| compound | space group | system | method | remark | result |
|---|---|---|---|---|---|
| amorphous Ga2O3 | - | O atom (bonded to 4 Ga; 3.41 Å from the defect) at an O vacancy (charge +2; the missing O was bonded to 3 Ga; nearest metals Ga at 1.7 Å, Ga at 2.0 Å, Ga at 2.0 Å, Ga at 3.0 Å and Ga at 3.5 Å) | LAK on r2SCAN geometries | such values missed their lab check; a learned potential made the glass; includes a lasting rearrangement of the glass | quadrupole coupling C_Q of ¹⁷O -1.70 MHz |
| amorphous In-Ga-Zn-O (In:Ga:Zn = 1:4:1) | - | O atom (bonded to 1 In, 1 Ga and 1 Zn; 3.64 Å from the defect) at interstitial H (charge +1; as a hydroxyl; nearest metals Ga at 2.4 Å, Ga at 2.6 Å, In at 2.6 Å, Ga at 2.8 Å and Ga at 2.9 Å) | DFT-r2SCAN | not checked against measurements; a learned potential made the glass; includes a lasting rearrangement of the glass; without the cell's charged background, about 0.2 eV higher per unit of positive charge; with the core hole its sign may differ | initial-state O 1s binding-energy shift (relative to its element's mean in the defect-free film) -0.40 eV; initial-state O 1s binding-energy shift (relative to the same atom without the defect) 0.06 eV |
| bare TiC(100) slab | - | HfCl4 adsorbed, in-plane cell area 1.21 nm² | r2SCAN+rVV10 | - | change in the cell's dipole moment on adsorption (positive if its positive end points outward) -0.34 e Å; change in work function on adsorption 0.54 eV; zero-point correction to the adsorption energy 0.04 eV; harmonic entropy of adsorption (250 °C, 1 bar) -200 J/(mol K) |
| t-ZrO2 (101) slab in vacuum (P42/nmc, 6 cation layers) | - | indexed on a 3.6 × 3.6 × 5.2 Å cell, bare, doped with 1 Al for Zr and 1 interstitial H per 45 Å² cell, dopants in the outermost cation layer | PBEsol on r2SCAN+rVV10 geometries | the same calculation in r2SCAN+rVV10 missed its lab check; the doped film is only metastable with the dopants in the middle | segregation energy from the film's middle (negative if favorable) -1.466 eV per Al |
| amorphous In-Ga-Zn oxide (In:Ga:Zn = 2:1:2) | - | In atom (bonded to 4 O; 3.46 Å from the defect) at an O vacancy holding one H (charge +1; as H on metal; the missing O was bonded to 1 In, 1 Ga and 1 Zn; nearest metals Ga at 1.8 Å, Zn at 1.9 Å, In at 2.2 Å, In at 3.5 Å and Ga at 3.5 Å) | DFT-r2SCAN | such values missed their lab check, which had only other elements; a learned potential made the glass | quadrupole coupling C_Q of ¹¹⁵In 322 MHz; field-gradient asymmetry η 0.09 |
| O3* → O2* + O* on Ru(0001) with 9.8 × 10¹⁴ O atoms/cm² present beforehand | - | slab cell with a surface area of 1.02 nm² | optB88-vdW//rev-vdW-DF2 | the same calculation in rev-vdW-DF2 missed its lab check on clean surfaces' barriers; no saddle was found on the path | energy of the proposed path's top above the separately adsorbed products 2.14 eV; energy of the proposed path's top relative to the gas-phase reactant -2.68 eV |
| monoclinic (P21/c) ZrO2 with Sc on 9.38% of the cation sites and V on 9.38% of the cation sites | - | stress-free, one quasi-random Zr26Sc3V3O64 cell | DFT-r2SCAN | not checked against measurements | calculated band gap (counting any defect levels) 2.4 eV |
| amorphous In-Zn oxide (In:Zn = 1:1) | - | Zn atom (bonded to 5 O at 2.02 to 2.10 Å), defect-free, quenched sample 1 | DFT-r2SCAN | such values missed their lab check; a learned potential made the glass | quadrupole coupling C_Q of ⁶⁷Zn 12.8 MHz; field-gradient asymmetry η 0.21 |
| tetragonal (P42/nmc) HfO2 with Sr on 6.25% of the cation sites and compensating vacancies on 3.12% of the O sites | - | stress-free, one quasi-random Hf30Sr2O62 cell | r2SCAN+rVV10 | not checked against measurements; the tetragonal cell is distorted, and is tetragonal only on average | shortest edge of the pseudocubic cell 5.091 Å; middle edge of the pseudocubic cell 5.108 Å; longest edge of the pseudocubic cell 5.152 Å |
| the gas-phase dissociative electron attachment e⁻ + P(SH)2 → P(SH)⁻ + SH | - | - | PBE0-D3(BJ)//ωB97X-D3(BJ) | not checked against measurements | thermochemical threshold energy at 0 K 1.51 eV |
| solution-phase reaction H2O2 + SiF3(SiH2OH) → H2O + SiF3(OSiH2OH) (solvent: water) | - | undissociated species, c = 1 mol/L, pure H2O as implicit solvent only | r2SCAN-D4/SMD//B3LYP-D4 | checked against only a few measurements | Gibbs energy of reaction at 25 °C -565.0 kJ/mol |
| gas-phase ion-pair formation e⁻ + TiH(NHMe)3 → TiH(NHMe)2⁻ + NHMe⁺ (rearranged) + e⁻ | - | - | ωB97M-V//ωB97X-D3(BJ) | not checked against measurements | thermochemical threshold energy at 0 K 9.20 eV |
| reaction SiHOCH(CH2N(CH3)2)(CH3)* → dmap* + SiH* on Ni/Si-terminated NiSi(010) (axes b < a < c) | - | dmap: 1-dimethylamino-2-propoxide | harmonic transition-state theory on RPBE//rev-vdW-DF2 | - | log10 of the forward rate constant in s⁻¹ (200 °C) 10.4; log10 of the forward rate constant in s⁻¹ (300 °C) 10.7; log10 of the forward rate constant in s⁻¹ (400 °C) 11.0; log10 of the backward rate constant in s⁻¹ (300 °C, per site at unit coverages) 6.4 |
| InGaZnO4 (R3m) with Ta on 6.25% of the In sites (7.7×10²⁰ cm⁻³) | - | crystal with Ga and Zn in separate layers, periodic array of neutral dopants, at the undoped r2SCAN lattice, no spin-orbit coupling | TASK on r2SCAN geometries | the same calculation in HSE06 missed its lab check; the Fermi level is uncertain | Fermi level above the valence band edge 3.880 eV; rise of the absorption edge 1.243 eV |
| Mo(110)/P21/c-ZrO2(001)/Mo(110) heterostructure in short circuit | - | 8 cation planes thick, clamped to the polar phase's lattice, twofold axis a along the polar phase's long axis, bcc Mo strained to fit the film, abrupt single-domain model, at the narrower of its two interfaces | r2SCAN+rVV10 | not checked against measurements | areal density of contacts from the film's O to the electrode's Mo 13.8 per nm²; shortest length of contacts from the film's O to the electrode's Mo 2.07 Å; mean length of contacts from the film's O to the electrode's Mo 2.20 Å; areal density of contacts from the film's Zr to the electrode's Mo 25.0 per nm²; shortest length of contacts from the film's Zr to the electrode's Mo 2.83 Å; mean length of contacts from the film's Zr to the electrode's Mo 3.34 Å |
| diffusion of the Si vacancy along the coincidence interface of tetragonal MoSi2(110) with Ru(0001) | - | commensurate 7:19 supercell, rotated 4.2°, with Ru strained 1.6%/1.3% | DFT-r2SCAN | this method missed its lab check; an idealized interface | segregation energy from the same defect in bulk MoSi2 (negative if bound) -1.28 eV |
| gaseous AlCl2 | - | name: aluminium dichloride | ωB97M-V//ωB97X-D3(BJ) | - | adiabatic ionization energy 7.73 eV |
| beta-Si3N4 | P63/m | interstitial Ta, charge +2, spin 3/2, about S6 symmetry, nucleus: Si with 4 N at 1.73 to 1.74 Å, 5.76 Å from the atom with the most spin, mean of 6 alike | PBEsol on HSE06 geometries | the isotropic part lacks core polarization | isotropic ²⁹Si hyperfine coupling a -0.49 MHz; axial ²⁹Si hyperfine coupling b (A∥ = a + 2b) -0.11 MHz |
| gas-phase dissociative electron attachment e⁻ + SiH2(NHtBu)2 → SiH(NHtBu)2 + H⁻ | - | - | B2GP-PLYP-D3(BJ)//ωB97X-D3(BJ) | not checked against measurements | thermochemical threshold energy at 0 K 3.38 eV |
| elementary step Mo(cyclo[CCHCHCHCHCH])(ads) → Mo(ads) + cyclo[CCHCHCHCHCH](ads) on the Mo(321) surface | - | - | harmonic transition-state theory on optB88-vdW//rev-vdW-DF2 | the same calculation in rev-vdW-DF2 missed its lab check on barriers; the barrier may be far too high, as the path may not begin at the reactant's lowest pose | log10 of the forward rate constant in s⁻¹ (200 °C) -1.9; log10 of the forward rate constant in s⁻¹ (300 °C) 0.6; log10 of the forward rate constant in s⁻¹ (400 °C) 2.4; log10 of the backward rate constant in s⁻¹ (300 °C, per site at unit coverages) 3.2 |
| ferroelectric Pca2_1 Hf0.5Zr0.5O2(111) film sandwiched between Ru(0001) electrodes under short-circuit conditions | - | 6 cation planes thick, ordered alloy, hcp Ru strained to fit the film, abrupt single-domain model, polarization counted from cubic fluorite, with 1/2 O added and 1/2 H added for each outermost cation at its top interface, at the top electrode | PBEsol on r2SCAN+rVV10 geometries | the same calculation in r2SCAN+rVV10 missed its lab check; includes any change in the interface's bonding | change in the electron barrier on polarization switching (pointing away from the electrode minus toward it) -0.27 eV |
| dissociation of gas-phase SnCl2(C2H4)⁺ into SnCl(C2H4)⁺ and Cl | - | - | ωB97M-V//ωB97X-D3(BJ) | not checked against measurements | dissociation energy at 0 K 1.56 eV |
| the aqueous cleavage of the Si-N bond of Si(NHSiH3)(NH2)2-NHSiH3 (a cluster model of silicon nitride) by OH⁻ | - | 3 further explicit waters, etchant at 1 mol/L, associative path | ωB97M-V/SMD//B3LYP-D4 | this method missed its lab check | electronic energy of the reactant complex relative to the separated reactants -38.4 kJ/mol; electronic energy of the first transition state relative to the separated reactants (Si-O forms) -12.6 kJ/mol; electronic energy of the first intermediate relative to the separated reactants (adduct) -52.0 kJ/mol; electronic energy of the second transition state relative to the separated reactants (H transfer) -14.0 kJ/mol; electronic energy of the second intermediate relative to the separated reactants (adduct) -29.3 kJ/mol; electronic energy of the third transition state relative to the separated reactants (Si-N breaks) -26.9 kJ/mol |
| amorphous Al2O3 with 7.2 OH per 100 Å² of surface | - | reaction [C4H9O3P]H* + Hf(NMe2)4 → [C4H9O3P]Hf(NMe2)3* + HNMe2 (Hf(NMe2)4 = tetrakis(dimethylamido)hafnium) at a full inhibitor layer of butylphosphonic acid (bound by BuPO3H2 + OH* → PC4H10O3* + H2O; 5.4 per nm²), A = 1.11 nm², P = 10 Pa | transition-state theory on optB88-vdW//r2SCAN+rVV10 | not checked against measurements; a chelated product may be lower; a product has no bond to the surface, and might desorb; one patch of a glass that a learned potential made; other bonds change too; the reference layer relaxed to a lower form; the slab has a lower form; with estimated vibrations | Arrhenius activation energy of desorption of the gaseous product (250 °C) 0.61 eV; log10 of the rate constant of desorption of the gaseous product in s⁻¹ (250 °C) 11.0 |